First-principles data

optB88-vdW//r2SCAN+rVV10 predicts that the reaction [C5HF6O2]* + Ru(EtCp)2 → EtCp* + [C5HF6O2]Ru(EtCp) (Ru(EtCp)2 = bis(ethylcyclopentadienyl)ruthenium) at a full inhibitor layer of hexafluoroacetylacetone (enol) (bound by Hhfac + NH2* → C5HO2F6* + NH3; 1.7 per nm²), less one molecule per cell, on amorphous Si3N4 with 4.3 NH2 and 4.3 NH per nm² (1.16 nm² cell) (remark: not checked against measurements; from a constrained structure, not a true saddle; its edge-sharing tetrahedra may be unusually reactive; one patch of a glass that a learned potential made; the slab has a lower form) has an energy of the transition state with respect to the separated reactants of 4.24 eV and a transition-state energy relative to the adsorbed state of 5.72 eV.
rev-vdW-DF2//r2SCAN+rVV10 gives the reaction O-H* + Hf(NO3)4 → O-Hf(NO3)3* + HNO3 at a full inhibitor layer of acetic acid (bound by AcOH + OH* → C2H3O2* + H2O; 3.4 per nm²) on amorphous SiO2 with 4.1 OH/nm² (slab cell with a surface area of 1.45 nm²) (remark: not checked against measurements; one patch of a glass that a learned potential made; the slab has a lower form) an energy of the transition state with respect to the separated reactants of 0.44 eV, a transition-state energy relative to the adsorbed state of 1.70 eV, a ΔETS, inhibited minus uninhibited surface, each at its best site of 0.69 eV, a reaction energy before product desorption, relative to the separated reactants of 0.42 eV and an E(separated products) − E(separated reactants) of 0.11 eV.
optB88-vdW//r2SCAN+rVV10 gives the reaction Ta(NMe2)5 → C10H29N5Ta* + H* (by C-H scission; Ta(NMe2)5 = pentakis(dimethylamido)tantalum) at a full inhibitor layer of acetylacetone (enol) (bound by Hacac → C5H7O2* + ½ H2; 2.5 per nm²) on bare Ru(0001) (1.57 nm² cell) (remark: not checked against measurements) an energy of the transition state with respect to the separated reactants of 0.07 eV, a transition-state energy relative to the adsorbed state of 1.37 eV and a ΔETS, inhibited minus uninhibited surface, each at its best site of 1.39 eV.